| Formula | Case | Method | Remark | Shortest Sb-Sb distance in the cluster [Å] | min. distance to a surface silicon atom [Å] | Total Bader charge of the cluster [e] | Cluster net spin magnetic moment from Hirshfeld analysis [Bohr magnetons] | Adhesion energy relative to the free cluster frozen in its supported geometry (positive = bound) [eV] |
|---|---|---|---|---|---|---|---|---|
| a 3-atom Sb cluster on bare C54-TiSi2(001) | lowest form found, including any reaction with the surface | r2SCAN+rVV10 | it reacts with the surface, and a lower structure may well be missing; the thin slab distorts; the surface is metastable, as it has a lower form | 3.08 | 2.55 | -1.06 | 0.0 | 9.09 |